Within PBE, a (100) slab of MgCd3HgTe5 in Imm2 (7.0-Å-thick slab) is found to have an E_vac − E_VBM of 5.20 eV.
A two-dimensional structure of HfZr3S2Se4Te2 was studied in r2SCAN, where its E_vac − E_VBM equals 5.36 eV.
A (100) slab of Ruddlesden–Popper Cs2CdCl4 in I4/mmm (13.4-Å-thick slab) was studied in PW91, where its E_vac − E_VBM equals 6.04 eV.
Within LAK, a (11-20) slab of ScGaN2 in P3m1 (8.4-Å-thick slab) is found to have an E_vac − E_VBM of 4.53 eV.
Within HSE06@PBE, a (11-20) slab of AlN (9.4-Å-thick slab) is found to have an E_vac − E_VBM of 6.77 eV. In experiments on AlN (P63mc), the ionisation energy is 9.5 eV (air-exposed epitaxial film, unchanged after sputter and anneal, synchrotron ARUPS).
A (010) slab of GaAlSb2 in Cm (6.6-Å-thick slab) was studied in PBE, where its E_vac − E_VBM equals 4.75 eV.
A (100) slab of GeSc2Te4 in I-4m2 (5.9-Å-thick slab) was studied in PBE, where its E_vac − E_VBM equals 5.02 eV.
Within r2SCAN+D4, a (001) film of SrH2 (about 14 Å thick, with Cl for the outermost H) is found to have an E_vac − E_VBM of 5.85 eV.